DFT results

alpha-Al2O3 [R-3c, No. 167], H_i defect, net charge +1 e; HSE06; 2nd shortest H-Al interatomic distance around H 2.10 Å; k_stretch(H–Al) for the 2nd closest Al atom to H 3.7 eV/Å²; distance between H and its 3rd closest O neighbor 2.14 Å; H–O bond-stretching force constant k (3rd closest O atom) -0.6 eV/Å²; d(H–O) for the 4th nearest O atom 2.28 Å; spring constant along the line from hydrogen to the 4th closest oxygen atom -0.6 eV/Å²